Within r²SCAN, monoclinic VTiS$_3$Se in Cm (remark: doubtful: it includes the strain energy of another functional's geometry) is found to have a formation energy from the elements of -1.21 eV per atom.

Within HSE, tetragonal ZnRhMg in I4mm (remark: doubtful: it includes the strain energy of another functional's geometry) is found to have a formation energy from the elements of -0.53 eV per atom.

Bi2PbSnO6 in R-3 was studied in r²SCAN, where its formation energy from the elements equals -1.36 eV per atom.

orthorhombic ordered HfIn$_{0.5}$Ga$_{0.5}$ in Amm2 was studied in r²SCAN, where its formation energy from the elements equals -0.33 eV per atom.

Within PET-OMat-S (machine-learned potential), hexagonal Cu$_2$LaMg in P6$_3$/mmc is found to have a formation energy from the elements of -0.19 eV per atom.

Within HSE, orthorhombic NbW$_2$C$_2$Si in Amm2 (remark: doubtful: it includes the strain energy of another functional's geometry) is found to have a formation energy from the elements of -0.09 eV per atom.

Within PET-OMat-S (machine-learned potential), orthorhombic ordered Mg$_{0.2}$Cd$_{0.8}$Te$_{0.2}$S$_{0.8}$ in Imm2 is found to have a formation energy from the elements of -0.71 eV per atom.

Within MACE-MPA-0 (machine-learned potential), monoclinic In$_3$BNP$_3$ in Cm is found to have a formation energy from the elements of 0.03 eV per atom.